Calculated properties

Within PBEsol, Ra2LaOsO6 [Fm-3m, #225] is found to have a calculated band gap of 0.0 eV.
Within MS-B86bl, MnRu2Li [Fm-3m] (remark: not the ground state) is found to have a calculated band gap of 0.0 eV.
Within HSE06, CaMg5ZnCu [C2/m] is found to have a calculated band gap of 0.0 eV.
Zr2TiCo3Cu6 [Fmmm, #69] (+0.8% (001) biaxial strain) was studied in HISS, where its calculated band gap equals 0.0 eV.